DFT results

Formula & Symmetry & System & Functional & Remark & Result \\
\hline
ScAuZnIn & F-43m & (110) surface, 11.7 Å film & MVS & - & density of electronic states g(E) within roughly 0.2 eV on either side of the Fermi level 0.382 states/eV per atom \\
IrV11(001) surface & Immm & d_slab = 6.2 Å & r2SCAN+SOC & - & density of electronic states g(E) within roughly 0.2 eV on either side of the Fermi level 1.362 states/eV per atom \\
AuCu2In4 & - & (100) film, about 11 Å thick (on the ordered crystal's own axes), with Ag for the outermost In & r²SCAN & doubtful & density of electronic states g(E) within roughly 0.2 eV on either side of the Fermi level 0.430 states/eV per atom \\
Zn4Ag(001) surface & I4/mmm & d_slab = 9.6 Å & vdW-DF & doubtful & density of electronic states g(E) within roughly 0.2 eV on either side of the Fermi level 0.392 states/eV per atom \\
ordered W0.25Mo0.75Ru(11-20) surface & P-6m2 & d_slab = 5.5 Å & AM05 & - & density of electronic states g(E) within roughly 0.2 eV on either side of the Fermi level 1.108 states/eV per atom \\
PdAu8Zn6 & R-3 & (0001) surface, 10.6 Å film & SOGGA & doubtful & density of electronic states g(E) within roughly 0.2 eV on either side of the Fermi level 0.282 states/eV per atom \\
InAgCa2 & Pmma & - & WC & doubtful & density of electronic states g(E) within roughly 0.2 eV on either side of the Fermi level 0.609 states/eV per atom \\
V2TiC & Cmcm & - & rMS-RPBEl & - & density of electronic states g(E) within roughly 0.2 eV on either side of the Fermi level 0.697 states/eV per atom \\
AlCuGe(110) surface & F-43m & d_slab = 6.1 Å & LDA & - & density of electronic states g(E) within roughly 0.2 eV on either side of the Fermi level 0.461 states/eV per atom \\
GaPdF6(010) surface & P-1 & d_slab = 11.2 Å & r²SCAN & - & density of electronic states g(E) within roughly 0.2 eV on either side of the Fermi level 0.469 states/eV per atom \\
Ga2V3TaC2 & P3m1 & - & r2SCAN+D3(BJ)-ATM & - & density of electronic states g(E) within roughly 0.2 eV on either side of the Fermi level 0.544 states/eV per atom \\
Sc4C2SSe & P-6m2 & - & PBEsol & - & density of electronic states g(E) within roughly 0.2 eV on either side of the Fermi level 0.106 states/eV per atom; Voigt–Reuss–Hill shear modulus 92.17 GPa; polycrystalline Young's modulus (Hill) 223.5 GPa; elastic stiffness constant C11 244.2 GPa; elastic stiffness constant C12 70.78 GPa; elastic stiffness constant C13 68.28 GPa \\